{"formula": "Ba3MgAg2", "sg": "P4/mmm", "case": "Pt_Ag center, 1 in 8", "xc": "r2SCAN+SOC", "density of states within about 0.4 eV of the Fermi energy [states/eV per atom]": 0.841}